DFT results

Within transition-state theory on r²SCAN+rVV10 (no better than guessing on published processes), the initial uptake of MoO2Cl2 after the inhibitor (dimethylamino)trimethylsilane (100 Pa; a full layer wherever it stays) on Si(110), with one H on each top Si atom versus amorphous HfO2 with 6.7 OH per nm² (precursor at 10 Pa) (remark: this method missed its lab check on sticking probabilities; first steps on ideal surfaces, not a film's selectivity; one patch of a glass that a learned potential made; this approach missed its lab check on selectivity) is found to have a log10 of the uptake rate on H-terminated Si(110) over that on HfO2 (250 °C) of -8.6.